Computed values

According to MACE-MPA-0+D3(BJ) (machine-learned potential), CdZnS2 (P63mc) (-2% biaxial strain in the (10-10) plane) has a V/N of 21.8 Å³/atom.